HSE06 run on h-BN in P63/mmc, B on N's site next to O on N's site, at the measured lattice, charge 0, spin 1/2, about C1 symmetry, nucleus: N with 3 B at 1.44 to 1.45 Å, 3.27 Å from the atom with the most spin, the higher in isotropic coupling's size of 2 such finished: ¹⁴N Fermi contact hyperfine constant = 4.08 MHz, ¹⁴N anisotropic hyperfine constant b (A∥ = a + 2b) = 1.03 MHz, ¹⁴N nuclear quadrupole coupling constant = -0.11 MHz, asymmetry of the EFG tensor = 0.29, integrated spin magnetization in the atom's Voronoi volume = 0.021 electrons, spin-up minus spin-down s occupation in the atom's PAW sphere = 0.002 electrons
PBEsol on HSE06 geometries run on wurtzite AlN, germanium substituting for aluminum paired with a vacancy on the nitrogen sublattice, charge -1, spin 1/2, about Cs symmetry, nucleus: N with 3 Al at 1.87 to 1.90 Å and 1 Ge at 2.01 Å, 4.37 Å from the atom with the most spin, mean of 2 alike (remark: this charge is never the stable one) finished: ¹⁴N Fermi contact hyperfine constant = 10.7 MHz, ¹⁴N anisotropic hyperfine constant b (A∥ = a + 2b) = 1.09 MHz, ¹⁴N nuclear quadrupole coupling constant = 1.25 MHz, integrated spin magnetization in the atom's Voronoi volume = 0.025 electrons
HSE06 run on beta-Si3N4, silver interstitial defect, charge 0, spin 1/2, about C3h symmetry, nucleus: N with 3 Si at 1.74 to 1.75 Å, 2.86 Å from the atom with the most spin, mean of 6 alike finished: ¹⁴N Fermi contact hyperfine constant = 8.33 MHz, ¹⁴N anisotropic hyperfine constant b (A∥ = a + 2b) = 1.22 MHz, ¹⁴N nuclear quadrupole coupling constant = -2.32 MHz, asymmetry of the EFG tensor = 0.04, integrated spin magnetization in the atom's Voronoi volume = 0.033 electrons, spin-up minus spin-down s occupation in the atom's PAW sphere = 0.003 electrons